r2SCAN ΔSCF gives an O atom (neighbours Ga at 1.89 Å (which has 4 O), Ga at 1.95 Å (5 O), Zn at 2.08 Å (4 O), Ga at 2.09 Å (4 O); 3.67 Å from the defect) at an O vacancy holding two H (charge 0; as two H on metals; the missing O was bonded to 2 Ga and 2 Zn; nearest metals Zn at 1.7 Å, Ga at 2.0 Å, Ga at 2.2 Å, Zn at 2.4 Å and Zn at 3.5 Å) in amorphous gallium-zinc oxide (2:1 Ga:Zn) (remark: not checked against measurements; a learned potential made the glass) an O 1s binding energy relative to the average for oxygen in the defect-free film of 0.27 eV. r2SCAN ΔSCF predicts that an O atom (neighbours Zn at 1.91 Å (which has 4 O), In at 2.04 Å (4 O), In at 2.11 Å (5 O); 2.33 Å from the defect) at an O vacancy (charge 0; the missing O was bonded to 2 In and 2 Zn; nearest metals Zn at 1.5 Å, In at 1.9 Å, In at 2.3 Å, Zn at 2.3 Å and Zn at 3.5 Å) in a-In–Ga–Zn–O with cation ratio In:Ga:Zn = 3:1:1 (remark: not checked against measurements; a learned potential made the glass; it may ionize in a larger cell) has an O 1s binding energy relative to the average for oxygen in the defect-free film of 0.16 eV. HSE06 ΔSCF on r2SCAN geometries predicts that an O atom (neighbours Zn at 2.00 Å (which has 4 O), Zn at 2.01 Å (4 O), Zn at 2.05 Å (4 O), Zn at 2.06 Å (4 O); 2.86 Å from the defect) at an O vacancy (charge +2; the missing O was bonded to 1 Ga and 3 Zn; nearest metals Zn at 2.2 Å, Zn at 2.4 Å, Zn at 2.8 Å, Ga at 2.9 Å and Ga at 3.1 Å) in amorphous Ga-Zn oxide (Ga:Zn = 1:5) (remark: not checked against measurements; a learned potential made the glass; includes a lasting rearrangement of the glass; without the cell's charged background, about 0.2 eV higher per unit of positive charge) has an O 1s binding energy relative to the average for oxygen in the defect-free film of -0.05 eV. r2SCAN ΔSCF on HSE06 geometries gives an O atom (bonded to 1 H at 1.01 Å, 1 Si at 1.71 Å and 1 Zr at 2.25 Å; bonded to the added H; 0.4 Å into the amorphous SiO2 from the interface) at an O vacancy with added 2 H (charge +4; 0.4 Å into the amorphous SiO2 from the interface) in a stack of o-Hf$_{0.5}$Zr$_{0.5}$O$_{2}$(100) on a-SiO$_{2}$ (remark: atoms' shifts narrowly missed their lab check; one small model of the interface; the alloy is an ordered stand-in; the passivant doesn't stay bonded at the defect; includes this model's interface dipole) a chemical shift of the O 1s line relative to its mean in defect-free orthorhombic Hf$_{0.5}$Zr$_{0.5}$O$_{2}$ of 3.61 eV. LAK ΔSCF on r2SCAN geometries gives an O atom (neighbours Zn at 1.91 Å (which has 4 O), Zn at 1.98 Å (5 O), In at 2.06 Å (3 O); 1.89 Å from the defect) at an O vacancy with one H 4.2 Å away (charge -1; as H on metal; the missing O was bonded to 2 In and 2 Zn; the metals nearest to the vacant site are In at 1.6 Å, Zn at 2.0 Å, Zn at 2.5 Å, In at 3.1 Å and Zn at 3.3 Å) in amorphous indium-zinc oxide (1:2 In:Zn) (remark: not checked against measurements; a learned potential made the glass; it may ionize in a larger cell; metals trap two of the electrons, and in HSE06 such forms are almost never as stable as charge +1; without the cell's charged background, about 0.2 eV higher per unit of positive charge) an O 1s binding energy relative to the average for oxygen in the defect-free film of -1.03 eV. r2SCAN ΔSCF on r2SCAN+rVV10 geometries gives an O atom (bonded to Ga and As of the surface; accepting an H bond from O) of reacted H2O2 (split into H2O (on Ga) and O (on As and Ga)) on clean (110) surface of GaAs (coverage 0.74 per nm²) (remark: not checked against measurements; other products may be lower) an O 1s core-level shift with respect to O bound to H and another O in gaseous H$_{2}$O$_{2}$ of -5.69 eV, an initial-state contribution to the O 1s core-level shift relative to O bonded to H and O in gaseous H$_{2}$O$_{2}$ of -1.31 eV and a final-state (screening) part of the O 1s shift relative to O bonded to H and O in gaseous H$_{2}$O$_{2}$ of -4.38 eV. r2SCAN ΔSCF on r2SCAN+rVV10 geometries predicts that an O atom (bonded to N of the surface; accepting an H bond from O) of reacted O3 (split into O2 (on Si) and H2NO (with NH2 from the slab, with no bond to the surface)) on amorphous Si$_{2}$N$_{2}$O slab with 1.7 NH$_{2}$/nm², 3.4 OH/nm² and 3.4 NH/nm² on its surface (coverage 0.85 per nm²) (remark: not checked against measurements; one small patch, and a learned potential made the glass; the surface is metastable, as it has a lower form; other products may be lower; less sure, as electrons probably drifted into a level that the hole pulls down) has an O 1s core-level shift with respect to O bound to another O in gaseous O$_{3}$ of -3.29 eV and a final-state contribution to the O 1s core-level shift relative to O bonded to O in gas-phase O$_{3}$ of -2.26 eV. HSE06 ΔSCF gives an O atom (bonded to 1 H at 0.98 Å, 1 Ga at 1.96 Å, 1 Zn at 1.97 Å and 1 In at 2.26 Å; bonded to the added H; 4.9 Å into the amorphous InGaZnO4 from the interface) at an O vacancy with added 2 H (charge +4; 5.5 Å into the amorphous InGaZnO4 from the interface) in a stack of amorphous InGaZnO$_{4}$ with an amorphous HfO$_{2}$ overlayer (remark: atoms' shifts narrowly missed their lab check; one small model of the interface; includes a wider rearrangement of the stack; atoms move off their sites; the passivant doesn't stay bonded at the defect) a core-level shift (CLS) of O 1s from its mean binding energy inside the pristine (defect-free) amorphous InGaZnO$_{4}$ of 1.99 eV. HSE06 ΔSCF on r2SCAN geometries predicts that the Sc$_{Ti}$-Sc$_{Ti}$ complex in tetragonal TiSrO$_{3}$ (charge 0, atom: O with 2 Sc at 1.98 to 2.02 Å and 2 Sr at 2.47 to 2.56 Å, 2.0 Å from the defect) (remark: such values missed their lab check) has an O 1s XPS chemical shift vs. the equivalent site in the defect-free crystal of -0.51 eV and a ΔE$_{B}$(O 1s) relative to the perfect-crystal O site average of -0.52 eV. r2SCAN ΔSCF on HSE06 geometries predicts that an added O atom (bonded to 2 Al at 1.80 to 1.86 Å and 1 Ga at 2.02 Å; 0.6 Å into the amorphous Al2O3 from the interface) at interstitial O (charge -2; 0.6 Å into the amorphous Al2O3 from the interface) in a stack of amorphous InGaZn$_{4}$O$_{7}$ with an amorphous Al$_{2}$O$_{3}$ overlayer (remark: atoms' shifts narrowly missed their lab check; one small model of the interface; includes a wider rearrangement of the stack) has a core-level shift (CLS) of O 1s from its mean binding energy inside the pristine (defect-free) amorphous Al$_{2}$O$_{3}$ of -1.64 eV. RPBE ΔSCF on r2SCAN+rVV10 geometries gives an O atom (bonded to S) of intact adsorbed SOCl2 on Ir(111), with a quarter layer of O in fcc hollows (2×2) (coverage 0.98 per nm²) (remark: not checked against measurements; at best metastable, as a reacted form is lower) a ΔBE(O 1s) vs. O bonded to S in SOCl$_{2}$(g) (adsorbate-free surface work function Φ added) of -2.81 eV. PBEsol ΔSCF on r2SCAN+rVV10 geometries predicts that an O atom (in C10H14IrO4; bonded to C and Ir; O-C 1.28 Å, O-Ir 2.04 Å) of the adsorbed product of the step O-H* + Ir(acac)3 → O-Ir(acac)2* + Hacac on α-Al$_{2}$O$_{3}$ (0001) (hydroxylated, bridging OH: 15.3 nm⁻²) (coverage 0.73 per nm²) (remark: not checked against measurements; the product may have lower forms) has a core-level O 1s binding-energy shift (relative to O bonded to C and Ir in gaseous Ir(acac)3) of -1.65 eV. HSE06 ΔSCF on r2SCAN geometries predicts that an O atom (neighbours Zn at 1.89 Å (which has 4 O), In at 2.02 Å (4 O), In at 2.11 Å (5 O); 3.56 Å from the defect) at an O vacancy holding one H (charge +1; as H on metal; the missing O was bonded to 1 In, 2 Ga and 1 Zn; nearest metals Ga at 1.8 Å, In at 2.0 Å, Ga at 2.6 Å, Zn at 3.1 Å and Ga at 3.2 Å) in a-In–Ga–Zn–O with cation ratio In:Ga:Zn = 3:2:1 (remark: not checked against measurements; a learned potential made the glass; without the cell's charged background, about 0.2 eV higher per unit of positive charge) has an O 1s binding energy relative to the average for oxygen in the defect-free film of 0.09 eV. HSE06 ΔSCF predicts that an O atom (bonded to 3 Si at 1.73 to 1.96 Å; 0.4 Å from the defect's centre; 1.1 Å into the 4H-SiC from the interface) at a C vacancy (charge 0; 0.8 Å into the 4H-SiC from the interface) in a stack of SiO$_{2}$/4H-SiC(11$\bar{2}$0) stack (remark: atoms' shifts narrowly missed their lab check; one small model of the interface; atoms move off their sites) has a defect-induced shift in the O 1s binding energy of the same atom of 1.04 eV. HSE06 ΔSCF on r2SCAN geometries gives an O atom (of a hydroxyl; neighbours In at 2.10 Å (which has 5 O), In at 2.23 Å (5 O), In at 2.36 Å (6 O); H at 1.018 Å; 1.02 Å from the defect) at an O vacancy holding two H (charge +2; as one H on metal and a hydroxyl; the missing O was bonded to 2 In and 1 Zn; nearest metals Zn at 1.9 Å, In at 2.3 Å, In at 2.5 Å, Zn at 2.7 Å and In at 3.4 Å) in amorphous indium-zinc oxide (5:1 In:Zn) (remark: a learned potential made the glass; without the cell's charged background, about 0.2 eV higher per unit of positive charge) an O 1s binding energy relative to the average for oxygen in the defect-free film of 1.24 eV. r2SCAN ΔSCF predicts that the V$_{O}$-Ta$_{Zr}$ complex in baddeleyite (ZrO$_{2}$) (charge -1, on the O site with 4 Zr at 2.15 to 2.27 Å, atom: O with 1 Ta at 2.01 Å and 2 Zr at 2.05 to 2.10 Å, 2.0 Å from the defect) (remark: such values missed their lab check) has an O 1s XPS chemical shift vs. the equivalent site in the defect-free crystal of 0.13 eV, a ΔE$_{B}$(O 1s) relative to the perfect-crystal O site average of -0.09 eV, an initial-state O 1s binding-energy shift with respect to the corresponding site in the pristine crystal of 0.26 eV and a ΔE$_{B}$(O 1s) due to final-state effects (vs. the same site in the pristine host) of -0.13 eV. r2SCAN ΔSCF gives an O atom (neighbours Ga at 1.97 Å (which has 6 O), In at 2.09 Å (4 O), In at 2.09 Å (5 O); 3.55 Å from the defect) at an O vacancy holding one H (charge -1; as H on metal; the missing O was bonded to 1 In, 1 Ga and 2 Zn; nearest metals Ga at 1.7 Å, Zn at 1.9 Å, Zn at 1.9 Å, In at 2.6 Å and Ga at 3.2 Å) in a-In–Ga–Zn–O with cation ratio In:Ga:Zn = 4:2:3 (remark: not checked against measurements; a learned potential made the glass; metals trap two of the electrons, and in HSE06 such forms are almost never as stable as charge +1; without the cell's charged background, about 0.2 eV higher per unit of positive charge) an O 1s binding energy relative to the average for oxygen in the defect-free film of -0.37 eV. LAK ΔSCF on r2SCAN geometries gives an O atom (neighbours Ga at 1.88 Å (which has 4 O), Ga at 1.94 Å (3 O), Ga at 1.94 Å (5 O), Zn at 2.47 Å (5 O); 2.66 Å from the defect) at interstitial H (charge -1; as H on metal; nearest metals Ga at 1.5 Å, Zn at 2.1 Å, Ga at 2.5 Å, Ga at 2.8 Å and Ga at 2.9 Å) in amorphous Ga-Zn oxide (Ga:Zn = 5:1) (remark: not checked against measurements; a learned potential made the glass; usually not the lowest form at this charge; without the cell's charged background, about 0.2 eV higher per unit of positive charge) an O 1s binding energy relative to the average for oxygen in the defect-free film of 0.22 eV. PBEsol ΔSCF on HSE06 geometries predicts that an O atom (bonded to 3 Al at 1.77 to 1.88 Å; 4.1 Å from the defect's centre; 3.7 Å into the amorphous Al2O3 from the interface) at an O vacancy with added 2 F (charge 0; 2.4 Å into the amorphous Al2O3 from the interface) in a stack of amorphous InGaZnO$_{4}$ with an amorphous Al$_{2}$O$_{3}$ overlayer (remark: atoms' shifts narrowly missed their lab check; one small model of the interface) has a defect-induced shift in the O 1s binding energy of the same atom of 0.50 eV, an initial-state O 1s binding energy shift relative to the same atom in the defect-free structure of 0.69 eV and a core-hole screening contribution to the O 1s shift with respect to the same atom in the absence of the defect of -0.19 eV. PBEsol ΔSCF on r2SCAN+rVV10 geometries gives an O atom (bonded to P, and to Ru of the surface) of intact adsorbed BuPO3H2 on Ru(0001) with one hcp-bound O atom per four top-layer Ru atoms (2×2 periodicity) (coverage 0.57 per nm²) (remark: not checked against measurements) a core-level O 1s binding-energy shift (relative to O bonded to P in gaseous BuPO3H2, after adding the adsorbate-free surface's work function) of -0.35 eV. HSE06 ΔSCF on r2SCAN geometries gives a Ge$_{La}$ center in hexagonal La$_{2}$O$_{3}$ (charge -3, atom: O with 1 Ge at 2.09 Å and 5 La at 2.60 to 2.90 Å, 2.1 Å from the defect) (remark: such values missed their lab check) an O 1s XPS chemical shift vs. the equivalent site in the defect-free crystal of 0.27 eV and a ΔE$_{B}$(O 1s) relative to the perfect-crystal O site average of 0.00 eV. HSE06 ΔSCF on r2SCAN geometries gives an O atom (of a hydroxyl; neighbours Zn at 2.00 Å (which has 4 O), Zn at 2.05 Å (3 O), Zn at 2.05 Å (6 O); H at 0.980 Å; 0.98 Å from the defect) at interstitial H (charge -1; as a hydroxyl; nearest metals Zn at 2.5 Å, Zn at 2.5 Å, Zn at 2.7 Å, Ga at 2.8 Å and In at 3.1 Å) in amorphous In-Ga-Zn oxide (In:Ga:Zn = 1:1:2) (remark: a learned potential made the glass; it may ionize in a larger cell; metals trap two of the electrons, and in HSE06 such forms are almost never as stable as charge +1; includes a lasting rearrangement of the glass; without the cell's charged background, about 0.2 eV higher per unit of positive charge) an O 1s binding energy relative to the average for oxygen in the defect-free film of 0.69 eV. LAK ΔSCF on r2SCAN geometries gives an O atom (bonded to 3 Hf at 2.03 to 2.11 Å; 3.6 Å into the amorphous HfO2 from the electrode's outer plane) in a stack of TiN(111)–amorphous HfO$_{2}$–TiN(111) junction with O added at an areal density of 5.2 nm⁻² (remark: atoms' shifts narrowly missed their lab check; one small model of the interface; the stack has a lower, rebuilt form; the shift's zero is unsure by a few tenths of an eV) an O 1s XPS chemical shift referenced to the average binding energy of amorphous HfO$_{2}$ sites 3 to 5.5 Å from the metal of -0.14 eV. LAK ΔSCF on r2SCAN geometries gives an O atom (neighbours Ga at 1.84 Å (which has 4 O), Ga at 1.89 Å (4 O), Ga at 1.95 Å (5 O); 2.71 Å from the defect) at an O vacancy (charge 0; the missing O was bonded to 3 Ga; nearest metals Ga at 1.5 Å, Ga at 1.8 Å, Ga at 2.4 Å, Ga at 2.9 Å and In at 3.6 Å) in amorphous indium-gallium oxide (1:5 In:Ga) (remark: not checked against measurements; a learned potential made the glass) an O 1s binding energy relative to the average for oxygen in the defect-free film of 1.03 eV. PBEsol ΔSCF on r2SCAN geometries predicts that the Zr$_{In}$-Zn$_{In}$ complex in bixbyite In$_{2}$O$_{3}$ (charge 0, on the In site with 6 O at 2.18 Å and the In site with 6 O at 2.13 to 2.23 Å, atom: O with 2 In at 2.13 to 2.19 Å, 1 Zr at 2.14 Å and 1 Zn at 2.24 Å, 2.1 Å from the defect) (remark: such values missed their lab check) has an O 1s core-level binding energy shift from the defect-free crystal of -0.14 eV. r2SCAN ΔSCF on r2SCAN+rVV10 geometries gives an O atom (in a molecule with no bond to the surface; bonded to C and Si; accepting an H bond from N; one of 3 alike) of intact adsorbed SiPh(OMe)3 on β-Si$_{3}$N$_{4}$(0001) termination carrying 6.0 NH$_{2}$ + 6.0 NH per nm² (coverage 0.67 per nm²) (remark: not checked against measurements) a core-level O 1s binding-energy shift (relative to O bonded to C and Si in gaseous SiPh(OMe)3) of -0.75 eV, an initial-state part of the O 1s shift (relative to O bonded to C and Si in gaseous SiPh(OMe)3) of 0.24 eV and a final-state (screening) part of the O 1s shift (relative to O bonded to C and Si in gaseous SiPh(OMe)3) of -0.99 eV. PBEsol ΔSCF on HSE06 geometries gives an O atom (bonded to 3 Al at 1.83 to 2.13 Å and 1 In at 2.36 Å; 2.3 Å from the defect's centre; 2.0 Å into the amorphous Al2O3 from the interface) at an O vacancy (charge 0; 1.2 Å into the amorphous Al2O3 from the interface) in a stack of amorphous In$_{3}$GaZn$_{2}$O$_{8}$ with an amorphous Al$_{2}$O$_{3}$ overlayer (remark: atoms' shifts narrowly missed their lab check; one small model of the interface) a core-level shift (CLS) of O 1s from its mean binding energy inside the pristine (defect-free) amorphous Al$_{2}$O$_{3}$ of 0.24 eV, an O 1s core-level shift in the initial-state approximation, relative to the average for atoms inside the amorphous Al$_{2}$O$_{3}$ in the absence of the defect of 1.07 eV and a final-state contribution to the O 1s core-level shift relative to the mean line inside defect-free amorphous Al$_{2}$O$_{3}$ of -0.83 eV. PBEsol ΔSCF on r2SCAN+rVV10 geometries predicts that an O atom (in C4H10AlO; bonded to C and Al, and to Ga of the surface) of reacted AlMe2(OiPr) (split into C4H10AlO (on Ga and O) and CH3 (on Ga)) on bare (010)-oriented β-Ga$_{2}$O$_{3}$ surface (coverage 0.73 per nm²) (remark: not checked against measurements; the surface is metastable, as it has a lower form; other products may be lower) has a chemical shift ΔE$_{b}$ of the O 1s photoelectron line, taking O attached to C and Al in gas-phase AlMe₂(OiPr) as zero of 0.54 eV. r2SCAN ΔSCF gives a vacancy of O next to interstitial H in cubic Y2O3 (Ia-3) (charge +1, atom: O with 4 Y at 2.18 to 2.35 Å, 4.6 Å from the defect) (remark: such values missed their lab check; the H fills the vacancy) an O 1s core-level binding energy shift from the defect-free crystal of 0.43 eV, an O 1s initial-state CLS vs. defect-free bulk of 0.41 eV and a core-hole screening component of the oxygen 1s XPS chemical shift vs. the defect-free crystal of 0.02 eV. HSE06 ΔSCF on r2SCAN geometries gives an O atom (neighbours Zn at 1.90 Å (which has 4 O), Zn at 1.99 Å (5 O), In at 2.03 Å (4 O); 3.15 Å from the defect) at an O vacancy holding one H (charge +1; as H on metal; the missing O was bonded to 1 In and 2 Zn; nearest metals Zn at 1.8 Å, Zn at 1.9 Å, In at 2.4 Å, In at 3.4 Å and Zn at 3.5 Å) in amorphous indium-zinc oxide (1:1 In:Zn) (remark: not checked against measurements; a learned potential made the glass; without the cell's charged background, about 0.2 eV higher per unit of positive charge) an O 1s binding energy relative to the average for oxygen in the defect-free film of -0.08 eV. HSE06 ΔSCF on r2SCAN geometries gives an O atom (neighbours Ga at 1.85 Å (which has 5 O), Ga at 2.02 Å (5 O), In at 2.19 Å (6 O), In at 2.31 Å (6 O)) in amorphous In-Ga oxide (In:Ga = 1:1) (defect-free, quenched sample 8) (remark: not checked against measurements; a learned potential made the glass) an O 1s binding energy relative to the average for oxygen in the defect-free film of -0.01 eV. HSE06 ΔSCF on r2SCAN geometries gives an O atom (neighbours In at 2.09 Å (which has 5 O), In at 2.18 Å (5 O), In at 2.25 Å (5 O), In at 2.35 Å (5 O); 2.8 Å from the defect) at interstitial H (charge -1; as H on metal; nearest metals In at 1.9 Å, In at 2.2 Å, Ga at 2.9 Å, Zn at 2.9 Å and In at 3.1 Å) in a-In–Ga–Zn–O with cation ratio In:Ga:Zn = 10:1:1 (remark: not checked against measurements; a learned potential made the glass; usually not the lowest form at this charge; without the cell's charged background, about 0.2 eV higher per unit of positive charge) an O 1s binding energy relative to the average for oxygen in the defect-free film of 0.09 eV.